{"compound": "zinc-blende GaAs", "space_group": "F-43m", "system": "O on As's site next to S on As's site, charge +1, spin 1/2, about Cs symmetry, nucleus: As with 4 Ga at 2.43 to 2.46 Å, 6.19 Å from the atom with the most spin", "method": "HSE06 hybrid DFT", "remark": "this charge is never the stable one", "arsenic-75 quadrupolar coupling constant CQ [MHz]": 20.0, "ηQ": 0.05, "site spin magnetisation (Voronoi-cell integration) [electrons]": 0.012, "atomic s spin population ρs (PAW sphere) [electrons]": 0.001, "p contribution to the site's PAW-sphere spin magnetisation [electrons]": 0.006}